Calculated properties

TaNb2VO10 (Amm2) by r²SCAN → computed smallest direct gap 2.364 eV
Cd3InAlO6 (R3m) by RPBE → computed smallest direct gap 0.325 eV